Calculated properties

At the PBEsol+D3(BJ) level, ordered NaCl0.75Br0.25 (No. 139) shows a me* of 0.38 m_e.